## Sc5PSe4 (No. 87), under uniaxial strain of -1.6% in the [100] direction
r2SCAN-L results
density of states within about 0.2 eV of the Fermi energy: 0.509 states/eV per atom

## MnRhSi2 (No. 4), at the lattice parameters of MnCoSi2
r2SCAN results
density of states within about 0.2 eV of the Fermi energy: 0.355 states/eV per atom

## Ti3MoN4 (No. 166), biaxial ε∥ = +2%, (0001) plane
r2SCAN-L results
density of states within about 0.2 eV of the Fermi energy: 0.507 states/eV per atom

## SnS (Pm-3m)
HSE06 results
density of states within about 0.2 eV of the Fermi energy: 0.402 states/eV per atom
average Fermi velocity: 6.313 10⁵ m/s

## TiV2NiSi2 (No. 166), biaxial ε∥ = -4.5%, (0001) plane
vdW-DF-cx results
remark: doubtful: the average over energy may be far from the value at the Fermi level itself, and can even change the other way
density of states within about 0.2 eV of the Fermi energy: 0.989 states/eV per atom

## MnCu4Al5 (No. 123)
LDA results
density of states within about 0.2 eV of the Fermi energy: 0.375 states/eV per atom
maximum local spin moment: 0.848 μB

## La4InSnGe4 (No. 83)
r2SCAN results
remark: doubtful
density of states within about 0.2 eV of the Fermi energy: 0.451 states/eV per atom

## CrTl (No. 227)
PBEsol results
density of states within about 0.2 eV of the Fermi energy: 0.584 states/eV per atom
average Fermi velocity: 6.222 10⁵ m/s
maximum local spin moment: 3.839 μB

## Ag5Al4 (No. 71), biaxial ε∥ = +2.4%, (010) plane
rMS-RPBEl results
density of states within about 0.2 eV of the Fermi energy: 0.347 states/eV per atom

## MnCo2Se4 (No. 12)
PBEsol results
density of states within about 0.2 eV of the Fermi energy: 0.621 states/eV per atom
near-EF spin polarization: -11.91 %
maximum local spin moment: 2.350 μB

## V7Mo2 (No. 12)
r2SCAN results
density of states within about 0.2 eV of the Fermi energy: 1.304 states/eV per atom

## Zn4NiAuGa2 (No. 123)
r2SCAN results
density of states within about 0.2 eV of the Fermi energy: 0.336 states/eV per atom

## ZrMnGe (P-62m), spins parallel
r2SCAN results
density of states within about 0.2 eV of the Fermi energy: 0.373 states/eV per atom
near-EF spin polarization: -4.31 %
maximum local spin moment: 3.448 μB

## UHg2 (P6/mmm), +3.6% biaxial strain in the (0001) plane
PBEsol results
density of states within about 0.2 eV of the Fermi energy: 1.388 states/eV per atom
average Fermi velocity: 2.058 10⁵ m/s
near-EF spin polarization: 60.36 %
maximum local spin moment: 2.630 μB
E_strain: 30.32 meV/atom
mean in-plane normal stress in the tension-positive convention: 5.749 GPa

## Pd2GaPb3 (No. 42)
PBEsol results
density of states within about 0.2 eV of the Fermi energy: 0.415 states/eV per atom
polycrystalline shear modulus in the Voigt-Reuss-Hill approximation: 23.86 GPa
polycrystalline Young's modulus (Hill): 65.22 GPa
VRH Poisson's ratio: 0.367
aggregate compressional wave velocity VP: 3.107 km s⁻¹
polycrystalline shear wave velocity: 1.424 km s⁻¹

## Ba2RuCdO6 (Fm-3m)
vdW-DF2 results
density of states within about 0.2 eV of the Fermi energy: 0.536 states/eV per atom
near-EF spin polarization: 98.68 %
maximum local spin moment: 1.196 μB

## CaNi4Ga3 (No. 166)
PBEsol results
density of states within about 0.2 eV of the Fermi energy: 0.548 states/eV per atom

## VSe (P63/mmc), -1.2% biaxial strain in the (10-10) plane
r2SCAN results
remark: not the ground state
density of states within about 0.2 eV of the Fermi energy: 0.128 states/eV per atom
near-EF spin polarization: 24.57 %
maximum local spin moment: 2.696 μB
mean in-plane normal stress in the tension-positive convention: -1.735 GPa

## Al5MoRh4 (No. 123), at the lattice parameters of Ti5MoRh4
PBEsol results
density of states within about 0.2 eV of the Fermi energy: 0.618 states/eV per atom
near-EF spin polarization: 2.44 %
C11: 137.3 GPa
C12: 161.8 GPa
C13: 101.9 GPa
C33: 250.7 GPa

## TaCu2 (No. 139)
SG4 results
density of states within about 0.2 eV of the Fermi energy: 0.798 states/eV per atom
average Fermi velocity: 5.384 10⁵ m/s
polycrystalline shear modulus in the Voigt-Reuss-Hill approximation: 55.40 GPa
polycrystalline Young's modulus (Hill): 150.9 GPa
C11: 229.7 GPa
C12: 158.9 GPa

## NdCuPb (P63/mmc)
TASK results
remark: not the ground state
density of states within about 0.2 eV of the Fermi energy: 2.125 states/eV per atom
near-EF spin polarization: 69.31 %
maximum local spin moment: 3.276 μB

## MgCuSTe (No. 123)
AM05 results
density of states within about 0.2 eV of the Fermi energy: 0.420 states/eV per atom
average Fermi velocity: 5.285 10⁵ m/s

## hexagonal molybdenum phosphide
PBEsol+SOC results
density of states within about 0.2 eV of the Fermi energy: 0.388 states/eV per atom
average Fermi velocity: 6.234 10⁵ m/s

## WPBi (No. 139)
LDA results
density of states within about 0.2 eV of the Fermi energy: 0.506 states/eV per atom

## L12 FePd3
LDA results
density of states within about 0.2 eV of the Fermi energy: 1.019 states/eV per atom
average Fermi velocity: 2.716 10⁵ m/s
near-EF spin polarization: -51.46 %
maximum local spin moment: 3.132 μB
experiment: ordered moment = 2.72 μB (Cu3Au type, for Fe, ordered state)

## Co4PtRh3 (No. 160)
r2SCAN results
density of states within about 0.2 eV of the Fermi energy: 1.086 states/eV per atom
near-EF spin polarization: -43.71 %
maximum local spin moment: 2.126 μB

## Zr3AlN (Cmcm), +1.5% uniaxial strain along [001]
PBEsol results
density of states within about 0.2 eV of the Fermi energy: 0.626 states/eV per atom
E_strain: 2.390 meV/atom
uniaxial stress σ (positive in tension): 3.058 GPa

## ZnScPdNi (No. 216)
HSE06 results
density of states within about 0.2 eV of the Fermi energy: 0.476 states/eV per atom
average Fermi velocity: 6.992 10⁵ m/s

## La3Li2Ga2 (No. 12), at the lattice parameters of La3Cu2Ga2
HSE06 results
density of states within about 0.2 eV of the Fermi energy: 0.708 states/eV per atom

## La3AuN3 (P4/mmm), +2.25% uniaxial strain along [100]
r2SCAN+SOC results
density of states within about 0.2 eV of the Fermi energy: 0.253 states/eV per atom
E_strain: 4.505 meV/atom
uniaxial stress σ (positive in tension): 3.467 GPa

## Nb3WCo2Si4 (C2)
PBEsol results
density of states within about 0.2 eV of the Fermi energy: 0.538 states/eV per atom
polycrystalline shear modulus in the Voigt-Reuss-Hill approximation: 141.3 GPa
polycrystalline Young's modulus (Hill): 353.0 GPa
VRH Poisson's ratio: 0.249
aggregate compressional wave velocity VP: 7.069 km s⁻¹
polycrystalline shear wave velocity: 4.085 km s⁻¹

## UFe4Al (No. 216)
rVV10 results
remark: doubtful
density of states within about 0.2 eV of the Fermi energy: 1.877 states/eV per atom
near-EF spin polarization: -59.27 %
maximum local spin moment: 1.559 μB